Computed values

Rb₃La₂AcSe₆ (space group C2/m) by HSE → calculated Eg^dir 3.29 eV, calculated fundamental gap including spin–orbit effects 2.93 eV, calculated lowest direct bandgap including spin-orbit interaction 3.22 eV
Na₂LaCeF₈ (space group I4̄m2) by HSE → calculated Eg^dir 4.70 eV
K₂Co₃F₈ (space group C2/m) by HSE → calculated Eg^dir 4.93 eV
Li₄GeO₄ (space group Cmcm) by GW (G0W0@r2SCAN) → calculated Eg^dir 7.69 eV, quasiparticle residue at the top of the valence band 0.79, quasiparticle renormalization factor Z at the CBM 0.85, calculated fundamental gap including spin–orbit effects 7.69 eV, calculated lowest direct bandgap including spin-orbit interaction 7.69 eV